DFT results

InGaSe2 [P-6m2, no. 187], Pb_In center, 1 out of 8 by PBE+D3(BJ) => unit-cell parameter a 3.910 angstrom, lattice constant c 16.48 angstrom, average nearest-neighbor distance at the 4-coordinate dopant site 2.834 angstrom, ΔV_atom/V_atom 1.135 %
In6Al2Te7S [Amm2, no. 38] by GGA-PBE => ρ 5.484 g/cm³, average nearest-neighbor distance ⟨dNN⟩ 2.853 angstrom, unit-cell parameter a 6.915 angstrom, unit cell dimension b 12.07 angstrom, lattice constant c 12.11 angstrom, average distance d_avg from Al to the 4 nearest atoms 2.670 angstrom
MgCuAl2, film with its surfaces parallel to the (001) planes, thickness t ≈ 14 Å by GGA-PBEsol => electron work function 4.29 eV
dinickel boride (Ni2B) [I4/mcm, no. 140] by GGA-PBE => unit-cell parameter a 4.971 angstrom, lattice constant c 4.262 angstrom, ρ 8.084 g/cm³, average nearest-neighbor distance ⟨dNN⟩ 2.131 angstrom, minimum atomic pair distance r_min 2.131 angstrom; vs expt.: a = 4.989, c = 4.246 Å (CuAl2 type, X-ray powder diffraction), density 8.03 g/cm³ (X-ray)
thallous fluoride-I by GGA-PBE (remark: doubtful) => hole effective mass (harmonic mean over directions) 0.929 m_e
BiSbSe3 [R3m] by PET-MAD-S 1.6+D3(BJ) (machine-learned potential) => incompressibility 36 GPa
BN [Fmm2], sheet, 2 layers by DFT-LDA => cleavage energy 0.15 J m-2
orthorhombic iron diselenide by HSEsol (remark: doubtful) => computed Eg^dir 2.183 eV